First-principles data

Q: What does r²SCAN+rVV10 on rev-vdW-DF2 geometries give for an ordered monolayer of the phosphonic acid C10H6F17O3P (R-PO(OH)2 → RPO3* + H2, R = 1H,1H,2H,2H-perfluorodecyl) on bare Mo(110) (2.86 molecules per nm², 1 per cell) (remark: not checked against measurements)?
A: The ΔE_rxn per molecule (vs uncoated surface + gas, negative if favourable) is -4.25 eV and the work function of the surface without the monolayer is 4.76 eV.

Task: estimate the optB88-vdW on rev-vdW-DF2 geometries result for an ordered monolayer of the thiol C4H10S (R-SH → RS* + H*, R = butyl, H* on a surface anion) on ZrO2(-111) (monoclinic, clean surface) (surface density 2.25 molecules per nm², 1 in each cell) (remark: not checked against measurements).
Answer: ΔE_rxn per molecule (vs uncoated surface + gas, negative if favourable) -1.87 eV

Task: estimate the BEEF-vdW on rev-vdW-DF2 geometries result for an ordered monolayer of the phosphonic acid C4H11O3P (R-PO(OH)2 → RPO3* + H2, R = butyl) on bare Co(0001) surface (surface density 3.17 molecules per nm², 1 in each cell) (remark: not checked against measurements).
Answer: ΔE_rxn per molecule (vs uncoated surface + gas, negative if favourable) -1.03 eV and work function of the surface without the monolayer 5.14 eV

Q: What does r²SCAN+rVV10 on rev-vdW-DF2 geometries give for an ordered monolayer of the phosphonic acid C10H6F17O3P (R-PO(OH)2 → RPO3H* + H*, R = 1H,1H,2H,2H-perfluorodecyl, H* on a surface anion) on pristine Cu2O(111) (surface density 3.23 molecules per nm², 1 in each cell) (remark: not checked against measurements; a non-stoichiometric surface may be more stable; includes a rearrangement of the surface)?
A: The ΔE_rxn per molecule (vs uncoated surface + gas, negative if favourable) is -3.25 eV.

Q: What does optB88-vdW on rev-vdW-DF2 geometries give for an ordered monolayer of the thiol C12H26S (R-SH → RS* + ½ H2, R = dodecyl) on bare W(110) (4.72 molecules per nm², 1 per cell) (remark: not checked against measurements)?
A: The ΔE_rxn per molecule (vs uncoated surface + gas, negative if favourable) is -3.65 eV.

Q: What does optB88-vdW on rev-vdW-DF2 geometries give for an ordered monolayer of the thiol C6H6S (R-SH → RS* + ½ H2, R = phenyl) on bare Pt(111) surface (surface density 3.75 molecules per nm², 1 in each cell) (remark: not checked against measurements)?
A: The ΔE_rxn per molecule (vs uncoated surface + gas, negative if favourable) is -1.83 eV.

Task: estimate the optB88-vdW on rev-vdW-DF2 geometries result for an ordered monolayer of the amine C4H11N (R-NH2 → RNH2*, R = butyl) on HfO2(-111) (monoclinic, clean surface) (surface density 2.29 molecules per nm², 1 in each cell) (remark: not checked against measurements).
Answer: ΔE_rxn per molecule (vs uncoated surface + gas, negative if favourable) -1.90 eV

Task: estimate the optB88-vdW on rev-vdW-DF2 geometries result for an ordered monolayer of the silanetriol C12H12O3Si (O-H* + R-Si(OH)3 → O-Si(OH)2R* + H2O, R = biphenyl-4-yl) on α-quartz SiO2(0001) with 9.7 geminal silanols per nm² (3.25 molecules per nm², 2 per cell) (remark: not checked against measurements; the silanes aren't cross-linked).
Answer: ΔE_rxn per molecule (vs uncoated surface + gas, negative if favourable) -1.39 eV

Task: estimate the r²SCAN+rVV10 on rev-vdW-DF2 geometries result for an ordered monolayer of the amine C8H19N (R-NH2 → RNH2*, R = octyl) on bare Cu(100) surface (surface density 3.94 molecules per nm², 1 in each cell) (remark: not checked against measurements).
Answer: ΔE_rxn per molecule (vs uncoated surface + gas, negative if favourable) -1.47 eV and work function of the surface without the monolayer 4.66 eV

Q: What does rev-vdW-DF2 give for an ordered monolayer of the phosphonic acid C8H19O3P (R-PO(OH)2 → RPO3H* + ½ H2, R = octyl) on bare TiN(100) (3.2 molecules per nm², 2 per cell) (remark: not checked against measurements)?
A: The ΔE_rxn per molecule (vs uncoated surface + gas, negative if favourable) is -3.57 eV, the area-normalized reaction energy with respect to the uncoated substrate and the vapor (negative values favorable) is -11.4 eV/nm² and the work function of the surface without the monolayer is 3.18 eV.

Q: What does BEEF-vdW on rev-vdW-DF2 geometries give for an ordered monolayer of the thiol C10H5F17S (R-SH → RS* + H*, R = 1H,1H,2H,2H-perfluorodecyl, H* on a surface anion) on bare wurtzite ZnO(10-10) (surface density 1.99 molecules per nm², 1 in each cell) (remark: not checked against measurements)?
A: The ΔE_rxn per molecule (vs uncoated surface + gas, negative if favourable) is -2.57 eV.

Q: What does optB88-vdW on rev-vdW-DF2 geometries give for an ordered monolayer of the alkene C13H26 (Si-H* + R-CH=CH2 → Si-CH2CH2R*, R = undecyl) on (2×1) phase of H on Si(100) with all dimers doubly occupied (one H per dimer atom) (surface density 3.38 molecules per nm², 2 in each cell) (remark: not checked against measurements)?
A: The ΔE_rxn per molecule (vs uncoated surface + gas, negative if favourable) is -2.66 eV.